crystal & symmetry & case & method & remark & result \\
\hline
hexagonal La$_2$Sn & P6$_3$/mmc & - & optB88-vdW & - & density of electronic states g(E) within roughly 0.2 eV on either side of the Fermi level 1.740 states/eV per atom \\
InPbTe2 & - & (110) film, about 13 Å thick ({100} on the underlying cubic axes) & DFT (PBEsol) & doubtful & density of electronic states g(E) within roughly 0.2 eV on either side of the Fermi level 0.352 states/eV per atom \\
Ni (111) surface & - & 4.1 Å slab & DFT-LDA & - & density of electronic states g(E) within roughly 0.2 eV on either side of the Fermi level 1.878 states/eV per atom; spin polarization near E$_F$ -81.86 %; highest spin magnetic moment among all atomic sites 0.701 μB \\
TaSi2 & I4/mmm & - & DFT (PBEsol) & - & density of electronic states g(E) within roughly 0.2 eV on either side of the Fermi level 0.284 states/eV per atom \\